DFT results

Calculations on the reaction Bi (second layer) + Ge (top layer) → Bi (top layer) + Ge (second layer) (direct exchange between the top two layers; the two bonded atoms swap places directly, with no adatom or vacancy to help) on clean Si(001)-(2×1) surface with Ge as the topmost atomic layer (slab model with a 2.36 nm² lateral cell) with transition-state theory on HSE06-D3(BJ)//r2SCAN+rVV10 (remark: not checked against measurements; its electronic state is in doubt) yield a log10 of the rate constant of crossing the barrier in s⁻¹ (400 °C) of 6.8, a log10 of the rate constant of crossing the barrier in s⁻¹ (600 °C) of 8.2, a log10 of the rate constant of crossing the barrier in s⁻¹ (800 °C) of 9.1 and a log10 of the rate constant of crossing the barrier in s⁻¹ (1000 °C) of 9.7.
With HSE06 on r2SCAN+rVV10 geometries, we obtain for (Al, F)-codoped HfO2 in the antipolar Pbca structure (3.12% cation and 1.56% anion substitution, respectively) (relaxed lattice parameters and positions (zero stress), one Hf31AlO63F SQS, no configurational averaging) (remark: not checked against measurements) a computed band gap (counting any defect levels) of 5.97 eV.
Calculations on the gas-phase protolysis WOCl4 + (CH3)3CNH2 → WO((CH3)3CNH)Cl3 + HCl with PW6B95-D3(BJ)//ωB97X-D3(BJ) (remark: the same calculation in ωB97M-V missed its lab check on activation energies) yield an activation enthalpy at 298 K (from separated reactants, singlet path) of 24.3 kJ/mol.
Calculations on gaseous C4H9F3Ge (SMILES [CH3][Ge]([CH3])([CH3])[C](F)(F)F) (from the crystal with space group P21/m, 2 formula units per primitive cell, hypothetical packing copied from the Si analogue) with rev-vdW-DF2 yield a dipole moment of 3.32 D, a lowest harmonic wavenumber of 31 cm-1 and a mean Ge-C bond length of 1.970 Å.
With r2SCAN+rVV10 on rescaled PBEsol geometries, we obtain for the step running along the [1-11] direction on the (110) facet of Mo (molybdenum) [Im-3m] (no reconstruction, monolayer-high) (remark: not checked against measurements; not resolved from the numerical error) a step-step repulsion coefficient A (in an energy per length of A/w² for terraces of width w) of -137 meV Å.
Calculations on an extra Cu atom in amorphous Ru50Ti50 (relaxed from the largest voids, mean over sites) with PBEsol on r2SCAN geometries (remark: not checked against measurements; a learned potential made the glass; the glass settled further at some sites) yield a solution energy (against bulk Cu) of 0.24 eV.
With HSE06 ΔSCF on r2SCAN+rVV10 geometries, we obtain for an O atom (bonded to C, and to Zr of the surface; accepting an H bond from O) of intact adsorbed hexafluoroacetylacetone (enol) on clean monoclinic ZrO2(-111) surface (surface concentration Γ = 0.75 nm⁻²) (remark: its lab check passed, but had no case like this; at best metastable, as a reacted form is lower) a core-level O 1s binding energy (from the vacuum level of the adsorbate-free surface, calibrated to one measured line) of 536.42 eV and a core-level O 1s binding-energy shift (relative to the substrate's own line) of 1.24 eV.
Calculations on the Al(CH3)2Cl adsorbate on W(110) with r2SCAN+rVV10//rev-vdW-DF2 (remark: the same calculation in rev-vdW-DF2 missed its lab check on binding energies; some starts fell apart, so it may be short-lived) yield a harmonic free energy of adsorption at 10 Pa (200 °C) of -1.03 eV, a harmonic free energy of adsorption at 10 Pa (300 °C) of -0.76 eV and a harmonic free energy of adsorption at 10 Pa (400 °C) of -0.48 eV.
Calculations on barium palladium antimonide (BaPdSb2) [Cmcm] (r2SCAN-relaxed structure, a < c < b) with r²SCAN (remark: without dispersion, so weakly bound layers or chains may lie too far apart) yield a ballistic conductance per area (across the (001) plane) of 0.329 ×10¹⁵ S/m², a ballistic conductance per area (across the (100) plane) of 0.269 ×10¹⁵ S/m², a ballistic conductance per area (across the (010) plane) of 0.141 ×10¹⁵ S/m², a ballistic conductance per area (across the (110) plane) of 0.264 ×10¹⁵ S/m², a ballistic conductance per area (across the (101) plane) of 0.317 ×10¹⁵ S/m² and a ballistic conductance per area (across the (011) plane) of 0.322 ×10¹⁵ S/m².
With LDA + Kubo-Greenwood on PBEsol geometries, we obtain for a random distribution of interstitial oxygen in intermetallic Ru2Al3 [I4/mmm] (concentration of 3.0 per 100 host sites, no thermal vibrations, isotropic average) (remark: not checked against measurements; the extrapolation to zero broadening is over 20% unsure) a residual resistivity of 51.8 μΩ cm and a residual resistivity per defect concentration of 17 μΩ cm per % of sites.
With CCSD(T)//ωB97X-D3(BJ), we obtain for the gas-phase dissociative electron attachment e⁻ + PH(NMe2) → PH⁻ + NMe2 (remark: not checked against measurements) a thermochemical threshold energy at 0 K of 1.94 eV.
With harmonic transition-state theory on optB88-vdW//rev-vdW-DF2, we obtain for the reaction AlH(iPr-amd)* → AlH* + iPr-amd* on Co(0001) (iPr-amd: N,N'-diisopropylacetamidinate) (remark: the same calculation in rev-vdW-DF2 missed its lab check on barriers) a log10 of the forward rate constant in s⁻¹ (200 °C) of 7.7, a log10 of the forward rate constant in s⁻¹ (300 °C) of 8.6, a log10 of the forward rate constant in s⁻¹ (400 °C) of 9.3 and a log10 of the backward rate constant in s⁻¹ (300 °C, per site at unit coverages) of 6.7.
Calculations on Nb on W's site beside an adatom of H in free-standing monolayer 2H-WS2 with HSE06 (remark: the same atoms are lower as another defect; a charge is only barely stable; such values missed their lab check) yield a transition level above valence band (0/-1) of 2.36 eV, a transition level below conduction band (0/-1) of 0.01 eV and a transition level relative to the vacuum level (0/-1) of -3.76 eV.
With transition-state theory with Eckart tunneling on ωB97M-V//ωB97X-D3(BJ), we obtain for H + SnCl4 → HCl + SnCl3 (abstraction, gas phase) a log10 of the rate constant in cm³ molecule⁻¹ s⁻¹ (100 °C, high-pressure limit) of -14.6, a log10 of the rate constant in cm³ molecule⁻¹ s⁻¹ (200 °C, high-pressure limit) of -13.6, a log10 of the rate constant in cm³ molecule⁻¹ s⁻¹ (300 °C, high-pressure limit) of -13.0 and a log10 of the rate constant in cm³ molecule⁻¹ s⁻¹ (400 °C, high-pressure limit) of -12.5.
Calculations on the ALD surface step Al(CH3CH(CH2)CH3)Cl2* → AlCl2* + CH3CH(CH2)CH3* on the Al/Co-terminated CoAl(110) slab with harmonic transition-state theory on RPBE//rev-vdW-DF2 (remark: no saddle, as the path falls straight to the products) yield a log10 of the forward rate constant in s⁻¹ (200 °C) of 10.1, a log10 of the forward rate constant in s⁻¹ (300 °C) of 10.5, a log10 of the forward rate constant in s⁻¹ (400 °C) of 10.8, a log10 of the backward rate constant in s⁻¹ (300 °C, per site at unit coverages) of 7.5 and a log10 of the reaction probability per collision from the gas (300 °C) of -3.2.
Calculations on polar orthorhombic (Pca21) Hf0.5Zr0.5O2 with Zn on 3.12% of the cation sites and compensating vacancies on 1.56% of the O sites (stress-free, one quasi-random Zr16Hf15ZnO63 cell, uniform polarization reversal through the tetragonal structure) with r²SCAN (remark: the same calculation in r2SCAN+rVV10 missed its lab check; real films switch at far lower fields) yield an intrinsic coercive field from the path's steepest slope (forward) of 10.7 MV/cm and an intrinsic coercive field from the path's steepest slope (backward) of 10.0 MV/cm.